Simulation summary

amorphous SiO₂ with an OH coverage of 4.1 nm⁻², etch step (*O)2Si(OH)2 + HF(g) + NH3(g) → (*O)SiF(OH)2 + *OH + NH3(g) (HF breaking the Si-O back bond, with NH3 as the proton's relay), Si site with initial Si–O bond lengths of 1.60, 1.63, 1.64 and 1.64 Å, cell area 1.45 nm² by ωB97M-V//r²SCAN+rVV10 with a CCSD(T) cluster correction (remark: r2SCAN+rVV10 missed its lab check on barriers; a better way to the gas may need less; a higher saddle may lie on the way; one patch of a glass that a learned potential made; one site of one small amorphous model; the saddle covers only a later part of the step; the surface is metastable, as it has a lower form) → Ea,overall (largest rise from any state to a later one, incl. desorption) 1.05 eV